rev-vdW-DF2 run on a 3-layer stack of H-MoTe2 in AbA BcB AbA stacking, sites lettered from the bottom, anions in capitals, in an applied vertical field D/ε0, positive upward, atoms held fixed, steps are vacuum above minus below, without the applied field's own drop (remark: not checked against measurements) finished: potential step ΔV under a vertical field of 2 V/nm = 3836.8 mV
rev-vdW-DF2 run on 3-layer MoSe₂ with AbA BcB AbA stacking, stacking written from the bottom layer up, anion sites capitalized, field D/ε0 applied normal to the layers, positive toward the top, no relaxation in the field, top vacuum referenced to bottom vacuum after subtracting the applied potential ramp (remark: not checked against measurements) finished: potential step ΔV under a vertical field of 2 V/nm = 3410.9 mV
r2SCAN+rVV10 run on CuInP2S6-type monolayer of CuInP2Se6 in its polar form, the polar form is taken with its dipole pointing up, in an applied vertical field D/ε0, positive upward, atoms held fixed, steps are vacuum above minus below, without the applied field's own drop (remark: not checked against measurements) finished: potential step ΔV under a vertical field of 2 V/nm = 1472.0 mV
r2SCAN+rVV10 run on AbA-BcB stacking configuration of an R-type MoSe₂-on-WSe₂ bilayer, sites lettered from the bottom, anions in capitals, strained to a common lattice, in an applied vertical field D/ε0, positive upward, atoms held fixed, steps are vacuum above minus below, without the applied field's own drop (remark: not checked against measurements) finished: potential step ΔV under a vertical field of 2 V/nm = 2136.4 mV
LDA run on anti-aligned PtSe₂ bilayer in the AbC AcB registry, stacking written from the bottom layer up, anion sites capitalized, field D/ε0 applied normal to the layers, positive toward the top, no relaxation in the field, top vacuum referenced to bottom vacuum after subtracting the applied potential ramp (remark: not checked against measurements) finished: potential step ΔV under a vertical field of 2 V/nm = 2087.3 mV
r2SCAN+rVV10 run on 2L BN (parallel, Ab/Bc), stacking written from the bottom layer up, anion sites capitalized, field D/ε0 applied normal to the layers, positive toward the top, no relaxation in the field, top vacuum referenced to bottom vacuum after subtracting the applied potential ramp (remark: not checked against measurements) finished: potential step ΔV under a vertical field of 2 V/nm = 940.1 mV
rev-vdW-DF2 run on a 3-layer stack of InSe in AbbA CaaC AbbA stacking, sites lettered from the bottom, anions in capitals, in an applied vertical field D/ε0, positive upward, atoms held fixed, steps are vacuum above minus below, without the applied field's own drop (remark: not checked against measurements) finished: potential step ΔV under a vertical field of 2 V/nm = 4481.5 mV